Crystal; Symmetry; Functional; Remark; E_mix (ref. InGaAlAs3 and InGaAlSb3, both Cc) [meV/atom]
Al2As5Ga2In2Sb; P1; SCAN0; doubtful: it includes the strain energy of another functional's geometry; 8.592